First-principles data

GGA-PBEsol gives Sr2MgTe3 (P-3m1, No. 164) (17% unlike-species pairs, P-3m1 ordering) an E_rel (reference: P-3m1 ordering, 33% unlike pairs) of 3.837 meV atom⁻¹. DFT-LDA predicts that Sn3S2Se4 (P3m1, No. 156) (remark: doubtful: it includes the strain energy of another functional's geometry) has an E_rel (reference: P-3m1 ordering, 33% unlike pairs) of -0.269 meV atom⁻¹. DFT-LDA gives Ba3OS2 (P-3m1) (P3m1 order with 17% unlike pairs) (remark: doubtful: it includes the strain energy of another functional's geometry) an E_rel (reference: P-3m1 ordering, 33% unlike pairs) of -0.747 meV atom⁻¹. r2SCAN-L gives SrY2S3 (P-3m1, No. 164) (33% unlike-species pairs, P3m1 ordering) (remark: doubtful: it includes the strain energy of another functional's geometry) an E_rel (reference: P-3m1 ordering, 33% unlike pairs) of 5.967 meV atom⁻¹.